First-principles data

Q: What does DFT (PBE) give for In6AlGaTe8 (Amm2)?
A: The energy of mixing ΔE_mix (reference states: In3GaTe4 and In3AlTe4, both in space group Cmcm) is 0.076 meV per atom.